DFT results

formula; theory; remark; result
largely disordered AgPb on a zirconia substrate, with 7 O/nm² at the interface; r2SCAN with HSE06 band edges; "a learned potential made the glass; doubtful"; barrier height Φ_Bp 2.873 eV
film of rhombohedral NaInSe2(10-14) on cubic cadmium selenide (110); r2SCAN+rVV10; -; "work of separation per unit area 0.52 J/m^2; smallest cross-interface atomic separation 2.71 Å; interface dipole potential -0.93 eV"
film of hexagonal lanthanum(0001) on hexagonal Pt2Ge(10-11); r2SCAN+rVV10; -; "work of separation per unit area 3.80 J/m^2; smallest cross-interface atomic separation 2.77 Å; Φ(film) − Φ(substrate) -1.79 eV"
film of TiNi2Ga on boron phosphide (110); r2SCAN; -; γ_int 1.33 J/m^2
Hf-ended strontium hafnate (101)/titanium nitride (001) interface; r2SCAN+rVV10; this method failed a lab check: a work of adhesion's change between two substrates; "interface separation energy 2.52 J/m^2; interfacial work of adhesion (bounded above by 2γ of the metal) 2.52 J/m^2"
film of Pt3In on aluminum phosphide (001); r2SCAN; -; γ_int 0.08 J/m^2
film of D0a TaNi3(100) on cubic aluminum arsenide (110); r2SCAN+rVV10; this method failed a lab check: work of separation; work of separation per unit area 2.49 J/m^2
Au3Re on amorphous SiO2; r2SCAN; a learned potential made the glass; "effective work function 4.685 eV; metal work function after separation from the dielectric 4.920 eV; unrelaxed W_sep 0.129 J/m^2"
VPt3 on 3C-SiC(001); r2SCAN; -; γ_int 0.86 J/m^2
film of hexagonal carbon(0001) on monoclinic titanium trisulfide (001); r2SCAN+rVV10 with HSE06 band edges; this method failed a lab check: a barrier's change between two metals on one substrate; "barrier height Φ_Bn 0.34 eV; barrier height Φ_Bp 0.75 eV"
film of tetragonal silver aluminum sulfide (101) on orthorhombic barium titanate (010); r2SCAN+rVV10; -; "work of separation per unit area 1.16 J/m^2; smallest cross-interface atomic separation 1.78 Å; interface dipole potential 2.56 eV"
K(110) on KTaO3(110) (cubic perovskite structure); r2SCAN+rVV10; -; equilibrium interface separation d_eq 1.34 Å